| formula | symmetry | functional | result |
|---|---|---|---|
| La2Ni3As4 | P-4m2 | r2SCAN meta-GGA | orbital-resolved DOS at EF for La 5d (eV⁻¹ per La atom) 0.34; orbital-resolved DOS at EF for La 4f (eV⁻¹ per La atom) 0.097; orbital-resolved DOS at EF for Ni 3d (eV⁻¹ per Ni atom) 0.54; orbital-resolved DOS at EF for As 4s (eV⁻¹ per As atom) 0.022; orbital-resolved DOS at EF for As 4p (eV⁻¹ per As atom) 0.26 |
| alpha-NbPt3 | - | r2SCAN meta-GGA | orbital-resolved DOS at EF for Nb 4d (eV⁻¹ per Nb atom) 0.74; orbital-resolved DOS at EF for Pt 5d (eV⁻¹ per Pt atom) 0.36 |
| La-Mg-Zn compound LaMgZn4 | P6/mmm | r2SCAN meta-GGA | orbital-resolved DOS at EF for La 5d (eV⁻¹ per La atom) 1.83; orbital-resolved DOS at EF for La 4f (eV⁻¹ per La atom) 0.087; orbital-resolved DOS at EF for Zn 3d (eV⁻¹ per Zn atom) 0.010 |
| La-Pt-Ag compound La5PtAg4 | P4/mmm | r2SCAN meta-GGA | orbital-resolved DOS at EF for La 5d (eV⁻¹ per La atom) 1.10; orbital-resolved DOS at EF for La 4f (eV⁻¹ per La atom) 0.13; orbital-resolved DOS at EF for Pt 5d (eV⁻¹ per Pt atom) 0.24; orbital-resolved DOS at EF for Ag 4d (eV⁻¹ per Ag atom) 0.072 |
| Ca3GaAlGe2 | Imm2 | r2SCAN meta-GGA | orbital-resolved DOS at EF for Ca 3d (eV⁻¹ per Ca atom) 0.27; orbital-resolved DOS at EF for Ga 4s (eV⁻¹ per Ga atom) 0.039; orbital-resolved DOS at EF for Ga 4p (eV⁻¹ per Ga atom) 0.21; orbital-resolved DOS at EF for Al 3p (eV⁻¹ per Al atom) 0.20; orbital-resolved DOS at EF for Ge 4s (eV⁻¹ per Ge atom) 0.002; orbital-resolved DOS at EF for Ge 4p (eV⁻¹ per Ge atom) 0.14 |
| lanthanum magnesium iridium antimonide (La2MgIr4Sb3) | P-4m2 | r2SCAN meta-GGA | orbital-resolved DOS at EF for La 5d (eV⁻¹ per La atom) 0.57; orbital-resolved DOS at EF for La 4f (eV⁻¹ per La atom) 0.092; orbital-resolved DOS at EF for Ir 5d (eV⁻¹ per Ir atom) 0.32; orbital-resolved DOS at EF for Sb 5s (eV⁻¹ per Sb atom) 0.030; orbital-resolved DOS at EF for Sb 5p (eV⁻¹ per Sb atom) 0.22 |
| rubidium sodium copper fluoride (Rb3Na2CuF9) | P-3m1 | r2SCAN meta-GGA | orbital-resolved DOS at EF for Cu 3d (eV⁻¹ per Cu atom) 1.79; orbital-resolved DOS at EF for F 2p (eV⁻¹ per F atom) 1.01 |
| Ca-Au-In compound Ca4Au10In3 | Cmce | r2SCAN meta-GGA | orbital-resolved DOS at EF for Ca 3d (eV⁻¹ per Ca atom) 0.25; orbital-resolved DOS at EF for Au 5d (eV⁻¹ per Au atom) 0.053; orbital-resolved DOS at EF for In 5s (eV⁻¹ per In atom) 0.075; orbital-resolved DOS at EF for In 5p (eV⁻¹ per In atom) 0.51 |
| W-Co-Rh compound WCoRh2 | Amm2 | r2SCAN meta-GGA | orbital-resolved DOS at EF for W 5d (eV⁻¹ per W atom) 0.38; orbital-resolved DOS at EF for Co 3d (eV⁻¹ per Co atom) 0.49; orbital-resolved DOS at EF for Rh 4d (eV⁻¹ per Rh atom) 0.40 |
| palladium tin telluride (PdSnTe) | Pca2_1 | r2SCAN meta-GGA | orbital-resolved DOS at EF for Pd 4d (eV⁻¹ per Pd atom) 0.077; orbital-resolved DOS at EF for Sn 5s (eV⁻¹ per Sn atom) 0.025; orbital-resolved DOS at EF for Sn 5p (eV⁻¹ per Sn atom) 0.12; orbital-resolved DOS at EF for Te 5s (eV⁻¹ per Te atom) 0.008; orbital-resolved DOS at EF for Te 5p (eV⁻¹ per Te atom) 0.26 |
| cerium neodymium promethium nitride (Ce3NdPm2N6) | C2/m | r2SCAN meta-GGA | orbital-resolved DOS at EF for Ce 5d (eV⁻¹ per Ce atom) 0.17; orbital-resolved DOS at EF for Ce 4f (eV⁻¹ per Ce atom) 1.52; orbital-resolved DOS at EF for Nd 5d (eV⁻¹ per Nd atom) 0.33; orbital-resolved DOS at EF for Pm 5d (eV⁻¹ per Pm atom) 0.31; orbital-resolved DOS at EF for N 2p (eV⁻¹ per N atom) 0.034 |
| YNiSiC | P4/nmm | r2SCAN meta-GGA | orbital-resolved DOS at EF for Y 4d (eV⁻¹ per Y atom) 0.27; orbital-resolved DOS at EF for Ni 3d (eV⁻¹ per Ni atom) 0.52; orbital-resolved DOS at EF for Si 3p (eV⁻¹ per Si atom) 0.28; orbital-resolved DOS at EF for C 2p (eV⁻¹ per C atom) 0.20 |
| Ba5PdAg | P21/m | r2SCAN meta-GGA | orbital-resolved DOS at EF for Ba 5d (eV⁻¹ per Ba atom) 0.67; orbital-resolved DOS at EF for Pd 4d (eV⁻¹ per Pd atom) 0.029; orbital-resolved DOS at EF for Ag 4d (eV⁻¹ per Ag atom) 0.017 |
| Ba2Pd3AuBi4 | P-4m2 | r2SCAN+rVV10 | orbital-resolved DOS at EF for Ba 5d (eV⁻¹ per Ba atom) 0.39; orbital-resolved DOS at EF for Pd 4d (eV⁻¹ per Pd atom) 0.30; orbital-resolved DOS at EF for Au 5d (eV⁻¹ per Au atom) 0.12; orbital-resolved DOS at EF for Bi 6s (eV⁻¹ per Bi atom) 0.045; orbital-resolved DOS at EF for Bi 6p (eV⁻¹ per Bi atom) 0.55 |
| La2Sb2TeS | P4mm | r2SCAN+rVV10 | orbital-resolved DOS at EF for S 3p (eV⁻¹ per S atom) 0.010 |
| TiTa6Ru5 | Cmmm | r2SCAN meta-GGA | orbital-resolved DOS at EF for Ti 3d (eV⁻¹ per Ti atom) 0.46; orbital-resolved DOS at EF for Ta 5d (eV⁻¹ per Ta atom) 0.56; orbital-resolved DOS at EF for Ru 4d (eV⁻¹ per Ru atom) 0.70 |
| Li-Pd-Ga compound LiPdGa2 | Fm-3m | r2SCAN meta-GGA | orbital-resolved DOS at EF for Pd 4d (eV⁻¹ per Pd atom) 0.12; orbital-resolved DOS at EF for Ga 4s (eV⁻¹ per Ga atom) 0.035; orbital-resolved DOS at EF for Ga 4p (eV⁻¹ per Ga atom) 0.28 |
| Sc-Zn-Al compound ScZnAl2 | Cmcm | r2SCAN meta-GGA | orbital-resolved DOS at EF for Sc 3d (eV⁻¹ per Sc atom) 0.52; orbital-resolved DOS at EF for Zn 3d (eV⁻¹ per Zn atom) 0.011; orbital-resolved DOS at EF for Al 3p (eV⁻¹ per Al atom) 0.19 |
| Mg-Mn-Pd compound MgMnPd14 | P4/mmm | r2SCAN meta-GGA | orbital-resolved DOS at EF for Mn 3d (eV⁻¹ per Mn atom) 0.097; orbital-resolved DOS at EF for Pd 4d (eV⁻¹ per Pd atom) 1.06 |
| palladium platinum silicide (PdPtSi2) | P2_1/m | r2SCAN meta-GGA | orbital-resolved DOS at EF for Pd 4d (eV⁻¹ per Pd atom) 0.17; orbital-resolved DOS at EF for Pt 5d (eV⁻¹ per Pt atom) 0.17; orbital-resolved DOS at EF for Si 3p (eV⁻¹ per Si atom) 0.20 |
| gadolinium technetium germanide (GdTc4Ge2) | Cmmm | r2SCAN meta-GGA | orbital-resolved DOS at EF for Gd 5d (eV⁻¹ per Gd atom) 0.38; orbital-resolved DOS at EF for Gd 4f (eV⁻¹ per Gd atom) 0.042; orbital-resolved DOS at EF for Tc 4d (eV⁻¹ per Tc atom) 0.79; orbital-resolved DOS at EF for Ge 4s (eV⁻¹ per Ge atom) 0.023; orbital-resolved DOS at EF for Ge 4p (eV⁻¹ per Ge atom) 0.29 |
| La-Au-Zn-Al compound La2Au4ZnAl3 | P-4m2 | r2SCAN meta-GGA | orbital-resolved DOS at EF for La 5d (eV⁻¹ per La atom) 1.18; orbital-resolved DOS at EF for La 4f (eV⁻¹ per La atom) 0.093; orbital-resolved DOS at EF for Au 5d (eV⁻¹ per Au atom) 0.11; orbital-resolved DOS at EF for Zn 3d (eV⁻¹ per Zn atom) 0.010; orbital-resolved DOS at EF for Al 3p (eV⁻¹ per Al atom) 0.58 |
| MnCo2 | P-3m1 | r2SCAN meta-GGA | orbital-resolved DOS at EF for Mn 3d (eV⁻¹ per Mn atom) 0.35; orbital-resolved DOS at EF for Co 3d (eV⁻¹ per Co atom) 0.57 |
| uranium manganese germanide (UMn2Ge2) | I4/mmm | r2SCAN meta-GGA | orbital-resolved DOS at EF for U 6d (eV⁻¹ per U atom) 0.41; orbital-resolved DOS at EF for U 5f (eV⁻¹ per U atom) 1.71; orbital-resolved DOS at EF for Mn 3d (eV⁻¹ per Mn atom) 0.39; orbital-resolved DOS at EF for Ge 4s (eV⁻¹ per Ge atom) 0.016; orbital-resolved DOS at EF for Ge 4p (eV⁻¹ per Ge atom) 0.14 |
| copper gold chloride (Cu2AuCl6) | C2/c | r2SCAN+U+rVV10 | orbital-resolved DOS at EF for Cu 3d (eV⁻¹ per Cu atom) 1.45; orbital-resolved DOS at EF for Au 5d (eV⁻¹ per Au atom) 0.12; orbital-resolved DOS at EF for Cl 3p (eV⁻¹ per Cl atom) 0.36 |
| yttrium iron germanide (Y3Fe4Ge4) | C2/m | r2SCAN meta-GGA | orbital-resolved DOS at EF for Y 4d (eV⁻¹ per Y atom) 0.46; orbital-resolved DOS at EF for Fe 3d (eV⁻¹ per Fe atom) 0.68; orbital-resolved DOS at EF for Ge 4s (eV⁻¹ per Ge atom) 0.009; orbital-resolved DOS at EF for Ge 4p (eV⁻¹ per Ge atom) 0.14 |
| Mg-Ni-Zn compound Mg3Ni2Zn | Fd-3m | r2SCAN meta-GGA | orbital-resolved DOS at EF for Ni 3d (eV⁻¹ per Ni atom) 0.78; orbital-resolved DOS at EF for Zn 3d (eV⁻¹ per Zn atom) 0.019 |
| nickel palladium sulfide (NiPd2S2) | Ibam | r2SCAN meta-GGA | orbital-resolved DOS at EF for Ni 3d (eV⁻¹ per Ni atom) 0.86; orbital-resolved DOS at EF for Pd 4d (eV⁻¹ per Pd atom) 0.51; orbital-resolved DOS at EF for S 3p (eV⁻¹ per S atom) 0.53 |
| Ca3Au8Ge3 | C2/m | r2SCAN meta-GGA | orbital-resolved DOS at EF for Ca 3d (eV⁻¹ per Ca atom) 0.32; orbital-resolved DOS at EF for Au 5d (eV⁻¹ per Au atom) 0.10; orbital-resolved DOS at EF for Ge 4s (eV⁻¹ per Ge atom) 0.067; orbital-resolved DOS at EF for Ge 4p (eV⁻¹ per Ge atom) 0.58 |
| holmium ruthenium boride (HoRu3B2) | P6/mmm | r2SCAN meta-GGA | orbital-resolved DOS at EF for Ho 5d (eV⁻¹ per Ho atom) 0.14; orbital-resolved DOS at EF for Ru 4d (eV⁻¹ per Ru atom) 1.01; orbital-resolved DOS at EF for B 2p (eV⁻¹ per B atom) 0.13 |
| MgCuAu6 | P4/mmm | r2SCAN meta-GGA | orbital-resolved DOS at EF for Cu 3d (eV⁻¹ per Cu atom) 0.068; orbital-resolved DOS at EF for Au 5d (eV⁻¹ per Au atom) 0.10 |
| strontium palladium platinum phosphide (SrPdPtP) | Imm2 | r2SCAN meta-GGA | orbital-resolved DOS at EF for Sr 4d (eV⁻¹ per Sr atom) 0.21; orbital-resolved DOS at EF for Pd 4d (eV⁻¹ per Pd atom) 0.25; orbital-resolved DOS at EF for Pt 5d (eV⁻¹ per Pt atom) 0.26; orbital-resolved DOS at EF for P 3p (eV⁻¹ per P atom) 0.45 |